r2SCAN molecular dynamics run on surface obtained by adding 1.3 Cl atoms per nm² to bare Mo(100), recoil ejection of Cl from the surface, 4.892 eV Cl recoil perpendicular to and away from the surface, outermost site, 2 Cl–Mo surface bonds, cell area 0.79 nm², 0 K, one run (remark: the fragment may still share charge with the slab where its flight was stopped) finished: maximum restoring force on the Cl atom = 2.10 eV/Å, outward z-displacement of Cl at max. force = 0.69 angstrom, outgoing angle θ_out measured from the normal as the Cl gets clear of the surface = 0 deg, in-plane Ek of the Cl recoil as it escapes the surface = 0.00 eV, E_kin of the slab at the instant the ejected Cl clears the surface = 0.05 eV, greatest atomic displacement in the substrate at the instant the recoiling Cl escapes = 0.06 angstrom